ωB97M-V//r²SCAN+rVV10 predicts that InMe3 adsorbed on Ge(100)-(2×1), with one Cl on each dimer atom (coverage 0.78 per nm², reacted: split into InC2H6Cl (with Cl from the surface, unbound) and CH3 (on Ge), 1 In-C bond opened) (remark: not checked against measurements; other products may be lower) has a reactive adsorption energy from the gas (negative if exothermic) of -2.02 eV.

r²SCAN on r²SCAN+rVV10 geometries gives an O atom (in C4H11O2Si; bonded to H and Si; accepting an H bond from O, donating an H bond to O) of the adsorbed product of the step O-Si(nPr)(OMe)2* + H2O → O-Si(nPr)(OH)(OMe)* + MeOH (earlier: Si(nPr)(OMe)3 binds at O-H and loses OMe as MeOH) on OH-terminated α-cristobalite SiO2(101) bearing 4.9 single Si–OH groups per square nanometer (coverage 0.61 × 10¹⁴ cm⁻²) (remark: the product may have lower forms) a Bader charge of O (ground state) of -1.48 e, a Bader charge of O (with the core hole, counting its charge) of -0.90 e and an adsorbate's gain of Bader electrons with the core hole (which overstates the charge transfer) of 0.13.

r²SCAN on r²SCAN+rVV10 geometries predicts that intact adsorbed O2 on H/Ru(0001) (1 ML, fcc hollow) (coverage 0.99 × 10¹⁴ cm⁻²) (remark: at best metastable, as a reacted form is lower; a bond of the surface opens) has a work function with the adsorbate of 5.29 eV.

HSE06 predicts that a regular O atom near the interface of amorphous HfO2 on amorphous In3GaZn2O8 (0.4 Å into the amorphous HfO2 from interface 1, total charge +1, reaction: O-H → H on another O, sought towards the channel's middle) (remark: one path at one site in one model; the start is hardly a minimum; not checked against measurements) has a forward barrier of 0.00 eV and a reaction energy (final less initial state) of -0.36 eV.

ωB97M-V//ωB97X-D3(BJ) gives the gas-phase dissociation n-C3F7I⁻ → CF3CFCF2I + F⁻ (parent molecule: heptafluoro-1-iodopropane) (remark: not checked against measurements) a dissociation energy at 0 K of 3.04 eV.

r2SCAN predicts that a Zn atom (bonded to 5 O; 3.07 Å from the defect) at an O vacancy holding one H (charge -1; as H on metal; the missing O was bonded to 2 In, 1 Ga and 1 Zn; nearest metals Zn at 1.8 Å, In at 1.8 Å, Ga at 1.9 Å, In at 2.7 Å and Ga at 3.3 Å) in amorphous InGaZnO4 quenched at 270 K/ps (remark: not checked against measurements; a learned potential made the glass; it may ionize in a larger cell; metals trap two of the electrons, and in HSE06 such forms are almost never as stable as charge +1; includes a lasting rearrangement of the glass; without the cell's charged background, about 0.2 eV higher per unit of positive charge; with the core hole its sign may differ) has an initial-state Zn 1s binding-energy shift (relative to its element's mean in the defect-free film) of -0.30 eV and an initial-state Zn 1s binding-energy shift (relative to the same atom without the defect) of -0.21 eV.

HSE06 predicts that an O vacancy (charge +1; the missing O was bonded to 3 Ga; nearest metals Ga at 1.7 Å, Ga at 2.0 Å, Ga at 2.1 Å, Ga at 2.8 Å and Ga at 3.4 Å) in amorphous In-Ga-Zn oxide (In:Ga:Zn = 1:4:1) (remark: not checked against measurements; a learned potential made the glass) has an energy relative to the mean of the two neighbouring charge states (positive if this form is never stable) of 0.19 eV.

r²SCAN-D4//ωB97X-D3(BJ) predicts that the gas-phase dissociative ionization e⁻ + MoMeCl2 → MoCl2⁺ + CH3 + 2 e⁻ (remark: not checked against measurements) has a thermochemical threshold energy at 0 K of 10.91 eV.

r2SCAN gives an O vacancy (charge +1; the missing O was bonded to 1 Ga and 2 Zn; nearest metals Ga at 1.7 Å, Zn at 1.9 Å, Zn at 2.0 Å, Ga at 3.1 Å and Zn at 3.2 Å) in amorphous gallium zinc oxide with an atomic Ga:Zn ratio of 1:5 (remark: not checked against measurements; a learned potential made the glass; this form is never the stable one in HSE06) a standard deviation of the whole ESR pattern from In, Ga and H hyperfine splittings of 54.8 mT, a standard deviation of the whole ESR pattern from In, Ga and H hyperfine splittings (without the nucleus that adds most) of 0.4 mT and a participation ratio of the spin (as a share of a cell of about 150 atoms) of 0.061.

PBEsol gives HfO2 in the antipolar orthorhombic phase, space group Pbca (No. 61) (εxx = εyy = -3% referred to the polar phase's (101) plane, this phase's own lowest-energy orientation) (remark: not checked against measurements) a calculated band gap of 4.3 eV.

HSE06 predicts that germanium on the zirconium site in monoclinic ZrO2 (total magnetic moment 1 μB for q = -1 and 0 μB for q = -2) (remark: one charge is never the lowest (negative U); such energies were too low in their lab check) has a vertical emission energy if radiative (electron capture at charge -1) of 0.68 eV and a vertical photoionization energy (electron release from charge -2) of 2.95 eV.

CCSD(T) with measured sublimation enthalpies gives the reaction of 1 mol of Rh(CH2CHCH2)3 gas with 27/8 mol of (CH3)3CNH2 gas yielding 1 mol of solid Rh, 21/4 mol of CH3CH2CH3 gas and 27/8 mol of CH2CNH gas a reaction enthalpy at 298 K of 2.54 eV.

HSE06 predicts that antimony on the nitrogen site in hexagonal GaN (total magnetic moment 1 μB for q = +1 and 0 μB for q = 0) (remark: such energies were too low in their lab check) has a vertical emission energy if radiative (electron capture at charge +1) of 1.73 eV, a vertical photoionization energy (electron release from charge 0) of 2.72 eV, a vertical emission energy if radiative (hole capture at charge 0) of 0.49 eV and a vertical photoionization energy (hole release from charge +1) of 1.48 eV.

scalar-relativistic LDA predicts that the K + Bi system (two neutral atoms in free space) (lowest electronic state found, relative to the separated-atom limit) (remark: not checked against measurements; lacks spin-orbit coupling, which matters here) has an interaction energy (1.8 Å apart) of 9.287 eV, an interaction energy (2 Å apart) of 4.152 eV, an interaction energy (2.2 Å apart) of 1.737 eV, an interaction energy (2.4 Å apart) of 0.408 eV, an interaction energy (2.6 Å apart) of -0.468 eV and an interaction energy (2.8 Å apart) of -1.080 eV.

PBEsol predicts that B4 Al0.83Sc0.17N with 2.08% cation deficiency and 2.08% nitrogen deficiency in the form of charge-compensating vacancies (cell relaxed to zero stress, single Al39Sc8N47 SQS, lowest-energy polarization inversion path found with no imposed uniformity, 48 f.u.) (remark: not checked against measurements) has a switching barrier of 63.2 meV per formula unit.

r2SCAN gives an O atom (neighbours Ga at 1.88 Å (which has 4 O), Zn at 1.96 Å (4 O), In at 2.22 Å (6 O), In at 2.33 Å (5 O); 4.13 Å from the defect) at an O vacancy holding one H (charge 0; as H on metal; the missing O was bonded to 2 In, 1 Ga and 1 Zn; nearest metals Zn at 1.9 Å, Ga at 2.0 Å, In at 2.1 Å, In at 2.2 Å and Ga at 3.7 Å) in amorphous phase of In-Ga-Zn-O with 3:1:2 cation stoichiometry (remark: a learned potential made the glass; it may ionize in a larger cell; this form is never the stable one in HSE06) a net s spin on the atom (in its PAW sphere) of 0.006 electrons and a net p spin on the atom (in its PAW sphere) of 0.031 electrons.

r²SCAN on r²SCAN+rVV10 geometries gives one triplet O2 molecule in hydrogenated amorphous silicon, with 10% H (modelled as H12Si108) (at one cell's bottleneck, centred 1.32 Å from the nearest atom of the undisturbed glass, closest contact O to H 2.11 Å) (remark: not checked against measurements; a learned potential made the glass; the search can miss sites where the gas takes an electron or reacts; for the intact gas, which may also react with the glass; the gas reacts beyond the saddle; another electronic state may be lower) a barrier to permeation (highest point of the easiest path through the glass, relative to the free gas) of 1.44 eV and a barrier to diffusion (highest point of the easiest path through the glass, relative to the lowest site) of 1.26 eV.

harmonic transition-state theory on rev-vdW-DF2 gives the reaction Mo(N(CH3)2)2(NH3)* → Mo(N(CH3)2)2* + NH3* on Mo/N-terminated β-Mo2N(001) (remark: this method missed its lab check on barriers) a log10 of the forward rate constant in s⁻¹ (200 °C) of 3.8, a log10 of the forward rate constant in s⁻¹ (300 °C) of 5.9 and a log10 of the forward rate constant in s⁻¹ (400 °C) of 7.4.

RPBE ΔSCF on r²SCAN+rVV10 geometries predicts that a Ni atom (in C3NiO3; bonded to 3 C, and to 2 Ni and Al of the surface) of reacted Ni(CO)4 (split into C3NiO3 (on Al and Ni) and CO (on Ni)) on bare NiAl (110) substrate (coverage 1.08 × 10¹⁴ cm⁻²) (remark: its lab check passed, but had no case like this; other products may be lower; less sure for a transition metal in a compound) has a core-level Ni 2p3/2 binding energy (from the Fermi level, calibrated to one measured line) of 853.76 eV and a core-level Ni 2p3/2 binding-energy shift (relative to the substrate's own line) of 0.89 eV.

PBEsol on HSE06 geometries predicts that Ni on Si's site in diamond cubic Si [Fd-3m] (charge +1, spin 1/2, about C3v symmetry, nucleus: Si with 4 Si at 2.35 to 2.37 Å, 3.92 Å from the atom with the most spin, mean of 3 alike) (remark: sensitive to the k-mesh) has a net spin on the atom (in its Voronoi cell) of 0.032 electrons.

r2SCAN gives an O atom (bonded to 2 In and 1 Zn; 3.95 Å from the defect) at interstitial H (charge -1; as H on metal; nearest metals Ga at 1.5 Å, In at 2.3 Å, In at 2.9 Å, In at 3.1 Å and In at 3.3 Å) in amorphous phase of In-Ga-Zn-O with 2:1:1 cation stoichiometry (remark: not checked against measurements; a learned potential made the glass; usually not the lowest form at this charge; includes a lasting rearrangement of the glass; without the cell's charged background, about 0.2 eV higher per unit of positive charge; with the core hole its sign may differ) an initial-state O 1s binding-energy shift (relative to its element's mean in the defect-free film) of -0.18 eV and an initial-state O 1s binding-energy shift (relative to the same atom without the defect) of -0.08 eV.

optB88-vdW//rev-vdW-DF2 predicts that SiF3I on Si-terminated RhSi(011) in the MnP structure, indexed with b < a < c (remark: the same calculation in rev-vdW-DF2 missed its lab check) has an adsorption energy (negative if bound) of -0.52 eV and a formation energy (against HF(g), SiH4(g), HI(g) and H2(g)) of -5.12 eV.

RPBE//rev-vdW-DF2 predicts that CH3CHCH adsorbed on the (111) facet of NiSi2 with Si as the terminating layer (remark: the same calculation in rev-vdW-DF2 missed its lab check) has a formation energy (against CH4(g) and H2(g)) of 3.01 eV.

transition-state theory on optB88-vdW//r²SCAN+rVV10 (no better than guessing on published processes) gives the initial uptake of bis(ethylcyclopentadienyl)ruthenium after the inhibitor ethanol (100 Pa; a full layer wherever it stays) on bare Co(0001) versus methylated amorphous SiO2 (a model of SiOCH), with 2.8 Si-CH3 and 1.4 OH per nm² (precursor at 10 Pa) (remark: r2SCAN+rVV10 missed its lab check on sticking probabilities; first steps on ideal surfaces, not a film's selectivity; one patch of a glass that a learned potential made; the slab may have a lower form; this approach missed its lab check on selectivity; uptake on Co(0001) is rough; uptake on SiOCH is rough) a log10 of the uptake rate on Co(0001) over that on SiOCH (250 °C) of -8.9 and a log10 of the uptake rate on Co(0001) over that on SiOCH (350 °C) of -8.3.

ωB97M-V//r²SCAN+rVV10 predicts that the reaction O-H* + (O)2AlCl* → (O)3Al* + HCl (later ligand exchange; following O-H* + AlCl3 → O-AlCl2* + HCl and then O-H* + O-AlCl2* → (O)2AlCl* + HCl; the grafted Al is bonded to two O and one OH of the surface) on (0001)-oriented α-Al2O3 with a hydroxylated surface, 15.3 bridge-bonded OH per nm² (lateral cell area of 1.37 nm²) (remark: not checked against measurements) has a reaction energy (to the separated products) of 2.11 eV.

r2SCAN gives Al at the coincidence interface of Mo(110) with β-Si3N4(0001) (substituting for Mo 1.1 Å from the interface plane, one solute atom per 1.05 nm², matched at 15:2 surface cells, rotated by 19.5°, Si3N4 strained by 3.6% and 1.5%) (remark: not checked against measurements; an idealized interface, with no sites tried inside the Si3N4) a segregation energy from a substitutional site in bulk Mo (negative if bound) of -0.19 eV.

HSE06 (partly with r²SCAN force constants) + T-matrix and Boltzmann transport predicts that carbon on the silicon site in β-Si3N4 (orientationally averaged, 1×10²⁰ cm⁻³ defects in the -2 charge state, C displaced from the lattice site on relaxation, without phonon–carrier scattering) (remark: the same calculation in r2SCAN missed its lab check on dopants that give free carriers; the defect's scattering is probably a little low; this method makes the pure crystal's conductivity far too high) has an added thermal resistivity at 300 K of 4.0 m K/kW.

HSE06 on r²SCAN geometries predicts that the interstitial Frank partial in cubic BP [F-43m, No. 216] (Burgers vector 1/3⟨111⟩, line along ⟨110⟩, fault plane (111), core structure: 5/7 ring, with every atom fourfold, dipole array with cores 16 Å apart) (remark: not checked against measurements; the cell has little or no gap, so it may not be converged; an electronic state is unsure) has a line energy (core, elastic and stacking fault parts, mean of the B and P cores) of 2.294 eV/Å.

PBE0-D3(BJ)/SMD//B3LYP-D4 with 12 explicit outer waters gives the reaction [Co(H2O)6]²⁺(aq) + I⁻(aq) ⇌ [CoI(H2O)5]⁺(aq) + H2O (remark: the same calculation in ωB97M-V/SMD missed its lab check; the method's mean absolute error on like measurements is 2.2 log units) a log10 of the binding constant at 25 °C of -0.1.

RPBE//rev-vdW-DF2 predicts that the (201) cubic CoSi surface [P213, No. 198] (outer planes as cut: Co/Co/Co/Co at depths of 0.0/0.2/0.6/0.7 Å) (remark: not checked against measurements) has a work function of 4.2 eV. Experimentally, CoSi (P213) has a work function of 4.87 eV (polycrystal).

PBEsol on rescaled r²SCAN geometries (VASP) predicts that Cd on In's site at the intrinsic stacking fault on (111) in InP [F-43m] (charge -1, relative to its site in the bulk on the polar fault's lower-energy side) (remark: not checked against measurements; uncertain by about 0.005 eV from the potential step across the fault) has a site energy (0.4 Å from the fault's middle towards the cation face, in hexagonal stacking) of 0.028 eV and a site energy (3.0 Å from the fault's middle towards the anion face, in hexagonal stacking) of 0.007 eV.

transition-state theory on optB88-vdW//r²SCAN+rVV10 (no better than guessing on published processes) gives the initial uptake of bis(tert-butylimido)bis(dimethylamido)molybdenum after the inhibitor (dimethylamino)trimethylsilane (100 Pa; a full layer wherever it stays) on bare W(110) versus amorphous Si3N4 with 4.3 NH2 and 4.3 NH per nm² (p_precursor = 10 Pa) (remark: r2SCAN+rVV10 missed its lab check on sticking probabilities; first steps on ideal surfaces, not a film's selectivity; one patch of a glass that a learned potential made; the limits are for a further step that takes 1 s or no time; the slab has a lower form; this approach missed its lab check on selectivity; uptake on W(110) may be too low) a lower limit of log10 of the uptake rate on W(110) over that on Si3N4 (350 °C) of -16.9 and a upper limit of log10 of the uptake rate on W(110) over that on Si3N4 (350 °C) of -15.9.